r2SCAN+rVV10 predicts that a free-standing (011) slab of polar orthorhombic (Pca21) ZrO2 with 4 cation layers (polar direction [001], 1×2 periodicity, 1 O²⁻ relocated per 76 Å² cell (negative face → positive face, by as-cleaved polarity)) (remark: not checked against measurements; the film left that phase as it relaxed, and what it became depends on the search) has an average cation Bader charge in cation layer 1 (counted from the positive polar surface) of 2.61 e, an average cation Bader charge in cation layer 2 (counted from the positive polar surface) of 2.63 e, an average cation Bader charge in cation layer 3 (counted from the positive polar surface) of 2.65 e and an average cation Bader charge in cation layer 4 (counted from the positive polar surface) of 2.60 e.

r2SCAN+rVV10 gives a free-standing (001) film of 6 cation layers cut from non-polar orthorhombic (Pbcn) HfO2 (indexed on a 4.9 × 5.7 × 5.2 Å cell, with 2 H2O taken up on each face per 28 Å² cell) (remark: not checked against measurements) a layer-averaged cation Bader charge (cation layer 1 from the surface, mean of top and bottom) of 2.68 e, a layer-averaged cation Bader charge (cation layer 2 from the surface, mean of top and bottom) of 2.67 e and a layer-averaged cation Bader charge (cation layer 3 from the surface, mean of top and bottom) of 2.67 e.

r2SCAN+rVV10 predicts that a free-standing (101) slab of polar orthorhombic (Pca21) Hf0.5Zr0.5O2 with 8 cation layers (alternating hafnium and zirconium planes, polar direction c, 1 by 2 cell of area 74 Å² in which the positive face gains 1 F⁻ and the negative face has 1 O replaced by F) (remark: not checked against measurements) has an average cation Bader charge in cation layer 1 (counted from the positive polar surface) of 2.61 e, an average cation Bader charge in cation layer 2 (counted from the positive polar surface) of 2.65 e, an average cation Bader charge in cation layer 3 (counted from the positive polar surface) of 2.67 e, an average cation Bader charge in cation layer 4 (counted from the positive polar surface) of 2.67 e, an average cation Bader charge in cation layer 5 (counted from the positive polar surface) of 2.67 e and an average cation Bader charge in cation layer 6 (counted from the positive polar surface) of 2.67 e.